DFT results

| Formula | Space group | Method | Result |
|---|---|---|---|
| Ag3GaAl2 | P21/m | r²SCAN | nearest neighbours (Ag–Al) 2.74 Å; nearest neighbours (Ag–Ga) 2.75 Å |
| La<sub>3</sub>PdIn<sub>12</sub> | P4/mmm, no. 123 | r²SCAN | nearest neighbours (In–In) 3.02 Å; nearest neighbours (Pd–In) 3.02 Å; nearest neighbours (La–In) 3.34 Å |